With RPBE on r²SCAN geometries, we obtain for the coherent (111) twin boundary in Al$_3$Sc (Pm-3m, #221) (3% tensile strain normal to the plane, including the work done against the constant normal stress) (remark: not checked against measurements) a fault energy per unit area of 84.2 mJ/m².
Calculations on the intrinsic SF on (111) in InP (F-43m, #216) (3% tensile strain normal to the plane, including the work done against the constant normal stress) with LDA on r²SCAN geometries (remark: not checked against measurements) yield a fault energy per unit area of 18.3 mJ/m².
With LDA on r²SCAN geometries, we obtain for the (111) SESF in Cu$_3$Au (Pm-3m, #221) (1/3[-1-12] shear on each of two adjacent planes) (remark: the same calculation in r2SCAN missed its lab check) a fault energy per unit area of 52.6 mJ/m².
Calculations on the I$_1$ stacking fault on (0001) in Y (P6$_3$/mmc, #194) with r2SCAN meta-GGA (remark: not checked against measurements) yield a fault energy per unit area of 63.6 mJ/m² and an unrelaxed fault energy of 65.6 mJ/m².
Calculations on the antiphase boundary on (110) in ZnS (F-43m) (after sliding sideways from the ideal structure, under 2% tensile biaxial strain in the plane) with r2SCAN meta-GGA (remark: not checked against measurements) yield a fault energy per unit area of 2406 mJ/m².
Calculations on the hexagonal stacking band of 4 layers on (111) in BAs (F-43m, #216) (both interfaces combined) with PBEsol on r²SCAN geometries (remark: not checked against measurements) yield a fault energy per unit area of 85.6 mJ/m².
Calculations on the coherent twin boundary on (111) in BN (F-43m) (a rotation twin, with 10×10²⁰ free electrons per cm³) with LDA on r²SCAN geometries (remark: not checked against measurements) yield a fault energy per unit area of 128 mJ/m².
Calculations on the deformation-type intrinsic stacking fault (I2) on (0001) in GaN (P6$_3$mc, #186) (at a hole carrier density n$_h$ of 2×10^20 cm^-3) with HSE06 on r²SCAN geometries (remark: not checked against measurements) yield a fault energy per unit area of 70.1 mJ/m².
With PBEsol on r²SCAN geometries, we obtain for the antiphase boundary on (112) in CoAl (Pm-3m) (with a shift of 1/2[11-1], after sliding sideways from the ideal structure) (remark: the same calculation in r2SCAN missed its lab check) a fault energy per unit area of 1343 mJ/m².
With LDA on r²SCAN geometries, we obtain for the intrinsic SF on (111) in GaSb (F-43m, #216) (3% tensile strain normal to the plane, including the work done against the constant normal stress) (remark: not checked against measurements) a fault energy per unit area of 40.9 mJ/m².
With r2SCAN meta-GGA, we obtain for the I2 stacking fault on (0001) in a random wurtzite Ga0.833In0.167N alloy (without segregation) (remark: this method missed its lab check) a stacking fault energy of 61.9 mJ/m².
Calculations on the 3-layer microtwin on (111) in C (Fd-3m, #227) (both interfaces combined) with PBEsol on r²SCAN geometries (remark: not checked against measurements) yield a fault energy per unit area of 197 mJ/m².
With RPBE on r²SCAN geometries, we obtain for the I2 stacking fault on (0001) in Ru (P63/mmc) (under 3% compressive strain along the plane's normal, counting the work against that constant stress) (remark: not checked against measurements) a fault energy per unit area of 757 mJ/m².
Calculations on the I2 stacking fault on (0001) in Be (P63/mmc) with r2SCAN meta-GGA (remark: not checked against measurements) yield a fault energy per unit area of 531 mJ/m² and an unrelaxed fault energy of 557 mJ/m².
With LDA on r²SCAN geometries, we obtain for the coherent twin boundary on (111) in ZnSe (F-43m) (a rotation twin, under 2% compressive biaxial strain in the plane) (remark: not checked against measurements) a fault energy per unit area of 6.8 mJ/m².
With LDA on r²SCAN geometries, we obtain for the intrinsic SF on (111) in AlAs (F-43m, #216) (at a hole carrier density n$_h$ of 2×10^20 cm^-3) (remark: not checked against measurements) a fault energy per unit area of 18.5 mJ/m².
Calculations on the extrinsic (extra-plane) stacking fault on (111) in Al (Fm-3m, #225) with RPBE on r²SCAN geometries (remark: not checked against measurements) yield a fault energy per unit area of 113 mJ/m².
Calculations on the (111) complex stacking fault in TiAl (P4/mmm, #123) (1/6[-211] translation across the fault plane) with r2SCAN meta-GGA (remark: this method missed its lab check; a lower, probably false magnetic state was set aside) yield a fault energy per unit area of 393 mJ/m².
Calculations on the coherent (111) twin boundary in GaAs (F-43m, #216) (twinned by rotation, not reflection, normal strain −3%, stress held constant and its work counted) with PBEsol on r²SCAN geometries (remark: not checked against measurements) yield a fault energy per unit area of 31.0 mJ/m².
Calculations on the 3-layer microtwin on (111) in ZnTe (F-43m, #216) (both interfaces combined) with PBEsol on r²SCAN geometries (remark: not checked against measurements) yield a fault energy per unit area of 20.8 mJ/m².
Calculations on the intrinsic stacking fault on (111) in a random fcc Ir0.5Rh0.5 alloy (without segregation) with r2SCAN meta-GGA (remark: this method missed its lab check) yield a stacking fault energy of 325 mJ/m².
With LDA on r²SCAN geometries, we obtain for the inversion domain boundary of the type IDB* on (10-10) in AlN (P63mc) (with 2×10²⁰ free holes per cm³) (remark: not checked against measurements) a fault energy per unit area of 262 mJ/m².
Calculations on the I2 stacking fault on (0001) in a random wurtzite Ga0.75Sc0.25N alloy (without segregation) with r2SCAN meta-GGA (remark: this method missed its lab check) yield a stacking fault energy of 191 mJ/m².
With PBEsol on r²SCAN geometries, we obtain for the (111) intrinsic stacking fault in a random fcc Ag$_{0.75}$Cu$_{0.25}$ alloy (in the absence of segregation) (remark: the same calculation in r2SCAN missed its lab check) a stacking fault energy of 23.1 mJ/m².
Calculations on the double Shockley-type stacking fault (DSSF) with Zhdanov notation (6,2) on (0001) in SiC (P6$_3$mc, #186) (4H polytype, Zhdanov stacking sequence running towards the silicon face, with the in-plane lattice under 2% biaxial compression) with HSE06 on r²SCAN geometries (remark: not checked against measurements) yield a fault energy per unit area of 28.6 mJ/m².
Calculations on the coherent (111) twin boundary in CdTe (F-43m, #216) (rotational twin, n-type, carrier concentration 2×10^20 cm^-3) with r2SCAN meta-GGA (remark: not checked against measurements) yield a fault energy per unit area of 5.4 mJ/m².
Calculations on the intrinsic SF on (111) in Si (Fd-3m, #227) (ε$_{xx}$ = ε$_{yy}$ = −2%, with x and y in the plane) with PBEsol on r²SCAN geometries (remark: not checked against measurements) yield a fault energy per unit area of 10.2 mJ/m².
With r2SCAN meta-GGA, we obtain for the I$_2$ stacking fault on the (0001) plane of a chemically disordered hcp Ru$_{0.833}$Rh$_{0.167}$ alloy (in the absence of segregation) (remark: this method missed its lab check) a stacking fault energy of 518 mJ/m².
Calculations on the I1 stacking fault on (0001) in BeO (P63mc) with PBEsol on r²SCAN geometries (remark: not checked against measurements) yield a fault energy per unit area of 33.6 mJ/m².
With r2SCAN meta-GGA, we obtain for the intrinsic SF on (111) in Ag (Fm-3m, #225) a fault energy per unit area of 18.7 mJ/m² and an unrelaxed fault energy of 19.1 mJ/m².
Calculations on the coherent (111) twin boundary in Ni$_3$Si (Pm-3m, #221) with RPBE on r²SCAN geometries (remark: not checked against measurements) yield a fault energy per unit area of 220 mJ/m².
Calculations on the stacking fault on (110) in WSi2 (I4/mmm) (with a shift of 1/4[1-11]) with RPBE on r²SCAN geometries (remark: the same calculation in r2SCAN missed its lab check) yield a fault energy per unit area of 465 mJ/m².